{"compound": "cubic W", "space_group": "Pm-3n", "system": "interstitial I, under 1 bar each of HI and H2, if no compound forms", "method": "PBEsol on rescaled r2SCAN geometries", "remark": "not checked against measurements; the small cell strains the interstitial, raising its energy", "log10 of the iodine solubility (atoms per host atom) at 100 °C": -157.3, "log10 of the iodine solubility (atoms per host atom) at 400 °C": -89.6, "log10 of the iodine solubility (atoms per host atom) at 800 °C": -58.1}
{"compound": "cubic Al", "space_group": "Fm-3m", "system": "bound vacancy–iodine pair, vacancies in equilibrium, under 1 bar each of HI and H2, if no compound forms", "method": "PBEsol on rescaled r2SCAN geometries", "remark": "not checked against measurements", "log10 of the iodine solubility (atoms per host atom) at 100 °C": -38.3, "log10 of the iodine solubility (atoms per host atom) at 400 °C": -23.4, "log10 of the iodine solubility (atoms per host atom) at 800 °C": -16.4}
{"compound": "tetragonal TiAl3", "space_group": "I4/mmm", "system": "interstitial I, I takes a site of Al and pushes that atom out, under 1 bar of I2, if no compound forms", "method": "PBEsol on rescaled r2SCAN geometries", "remark": "not checked against measurements; the lowest interstitial has a host atom off its site, which may take a high barrier to reach; a lower, broken-up form of the interstitial isn't counted", "log10 of the iodine solubility (atoms per host atom) at 100 °C": -66.5, "log10 of the iodine solubility (atoms per host atom) at 400 °C": -39.0, "log10 of the iodine solubility (atoms per host atom) at 800 °C": -26.2}